Calculated properties

compound & space group & case & method & computed energy gap [eV] \\
\hline
BaPdAg$_2$Ga$_4$ & R$\bar{3}$m, No. 166 & (10$\bar{1}$0)-oriented surface, 6.3 Å film & HSE06 & 0.00 \\